Computed values

We ran DFT (PBE) on ordered Ba<sub>0.5</sub>Ca<sub>0.5</sub>HfO<sub>3</sub> (#123) (at p = 5 GPa) and found that its computed band gap is 3.7 eV. We ran DFT (PBEsol) on PtPdNi<sub>2</sub>Si<sub>2</sub>Ge<sub>2</sub> (#6) and found that its formation energy per atom is -0.5 eV per atom. When Zr<sub>5</sub>AsPTe<sub>4</sub> (#160) is calculated with r2SCAN+rVV10, the DOS near E<sub>F</sub> (about ±0.4 eV) is 0.298 states/eV per atom. We ran rSCAN on ordered Ge<sub>0.5</sub>Sn<sub>0.5</sub>VC (#156) (remark: doubtful: it includes the strain energy of another functional's geometry) and found that its formation energy per atom is 0.3 eV per atom. When LaCuNCl (#160) is calculated with PET-MAD-S 1.6 (machine-learned potential), the C44 is 3.52 GPa and the Poisson's ratio (Hill) is 0.414. When Sr2HfTiO6 (Amm2) (-3% biaxial strain in the (001) plane) is calculated with DFT (PBE), the mean in-plane normal stress in the tension-positive convention is -10.14 GPa. When alpha-sodium aluminate (#166) (ε = +1% along [1-100], all other strain components zero) is calculated with DFT (PBE), the static dielectric constant ε<sub>0</sub> is 9. We ran r2SCAN meta-GGA on In<sub>2</sub>B<sub>3</sub>P<sub>5</sub> (#44) and found that its mean atomic volume is 16 Å3/atom.